Tl2Ag2SnTe4 in P2/c by r2SCAN+rVV10 => magnetic moment 0.0 μB per atom
orthorhombic PdF$_{4}$ in Cmce, orthorhombic by r2SCAN+rVV10 => magnetic moment 0.0 μB per atom